Computed values

Formula, Space group, Case, Functional, Remark, Result
"Σ3 CSL asymmetric tilt boundary in bcc Mo (GB planes (22-1) and (001), rotation axis [1-10])", -, -, r2SCAN + Landauer transport, this method missed its lab check; may not be converged, specific resistance (resistance × area) 0.965 fΩ m²; mean probability of electron backscattering into the (22-1) grain for incidence from that grain 53.2 %; mean probability of electron backscattering into the (001) grain for incidence from that grain 54.8 %; Landauer G/A 0.5596 ×10¹⁵ S/m²
NiSi thermal ALD on Ni/Si-terminated NiSi(111) using Ni(allyl)Cp followed by SiH4, -, "doses: 10 Pa for 2 s then 100 Pa for 10 s, with 5 s purges", a mean-field microkinetic model on optB88-vdW//rev-vdW-DF2 (worse than guessing on published processes), "this model missed its lab check; the model has no sink for the precursor's carbon, so any that stays limits growth; no growth of NiSi, with solid C favoured; that may be false, as this functional puts deposition too far uphill; not yet steady", net growth per cycle (GPC) of Ni at 100 °C 0.00 atoms/nm²; net growth per cycle (GPC) of Si at 100 °C 0.00 atoms/nm²; net growth per cycle (GPC) of Ni at 200 °C 0.011 atoms/nm²; net growth per cycle (GPC) of Si at 200 °C 0.044 atoms/nm²; net growth per cycle (GPC) of Ni at 300 °C 0.021 atoms/nm²; net growth per cycle (GPC) of Si at 300 °C 0.042 atoms/nm²
CH3C(C)NCHCHN* on Al/Ni-terminated NiAl(110), -, -, r2SCAN+rVV10//rev-vdW-DF2, the same calculation in rev-vdW-DF2 missed its lab check, "formation energy relative to CH4(g), NH3(g) and H2(g) 6.85 eV"
WSi2, I4/mmm, "In diffusion by exchange with a vacancy, on Si's site, paired with a vacancy of Si", DFT (r2SCAN), -, net Bader charge of the In atom in the transition state 0.27 e; μ(In) at the transition state 0.0 μ_B; relaxation volume at the saddle point 8.8 Å^3; shortest In-Si interatomic distance at the saddle point 2.63 Å; shortest In-W interatomic distance at the saddle point 2.68 Å
"t-HfO2 (101) slab in vacuum (P42/nmc, 5 cation layers)", -, "indexed on a 3.6 × 3.6 × 5.2 Å cell, with 1 × (O replaced by 2 Cl) on each face per 45 Å² cell", r2SCAN+rVV10, not checked against measurements, "⟨q_Bader⟩ of cations in cation layer 1 (surface layer = 1, average of both faces) 2.63 e; ⟨q_Bader⟩ of cations in cation layer 2 (surface layer = 1, average of both faces) 2.67 e; ⟨q_Bader⟩ of cations in cation layer 3 (surface layer = 1, average of both faces) 2.68 e"
aqueous-phase Ge–H hydrolysis of Ge(OH)3-H by H2O, -, "3 further explicit waters, in pure water, associative path", LC-ωPBE-D3(BJ)/SMD//B3LYP-D4, "this method missed its lab check; in ωB97M-V/SMD it lies below a neighboring minimum, so is no barrier from that side", free energy of TS1 with respect to the isolated reactants at 25 °C (Ge–O formation with 2 H transfers) 77.7 kJ/mol
"free-standing HfO2 slab (parent phase: monoclinic P21/c, orientation: (-111), cation layers: 6)", -, "bare, doped with 1 Ta for Hf and 1 N for O per 44 Å² cell, dopants in the second cation layer", PBEsol on r2SCAN+rVV10 geometries, not checked against measurements, solution energy (taking up monoclinic TaON and giving off monoclinic HfO2) 0.292 eV per Ta; change in vacuum-level discontinuity on dopant incorporation (surface near the dopants minus remote surface) 0.13 eV
bare monoclinic ZrO2(-111), -, "C atom (bonded to 3 H and N; one of 4 alike) of intact adsorbed SiMe2(NMe2)2, coverage 0.75 per nm²", r2SCAN ΔSCF on r2SCAN+rVV10 geometries, "its lab check passed, but had no case like this", "C 1s BE (vs. E_vac of the adsorbate-free surface, one-point calibration to experiment) 290.99 eV"
one Sr atom on free-standing monolayer 1H-TaS2 with one Ta vacancy, -, where it lands, rev-vdW-DF2, the same calculation in r2SCAN+rVV10 missed its lab check, magnitude of z relative to the sheet midplane 3.34 Å
free-standing 1T-PtSe2 monolayer with Y at the Se site, -, -, hybrid DFT (HSE06), "the same atoms are lower as another defect; such sites, shapes and spins missed their lab check", overall spin moment when the charge is -1 0.0 μ_B; Y–Pt bond length to the nearest neighbor (q = -1) 2.63 Å; Bader charge of the Y atom in charge state -1 1.79 e
C40 VSi2, P6222, r2SCAN structure, DFT (r2SCAN), -, "ρ₀λ product along a (constant mean free path approximation) 18.1 ×10⁻¹⁶ Ω m²; (ρ₀λ)_c, constant mean free path 16.6 ×10⁻¹⁶ Ω m²; ratio λ/⟨σ⟩ of mean free path to direction-averaged conductivity (constant λ) 17.5 ×10⁻¹⁶ Ω m²"
gas-phase ion-pair formation e⁻ + Et2S → CH3CH2S⁻ + C2H5⁺ + e⁻, -, parent molecule: diethyl sulfide, PBE0-D3(BJ)//ωB97X-D3(BJ), not checked against measurements, thermodynamic threshold energy at 0 K 9.34 eV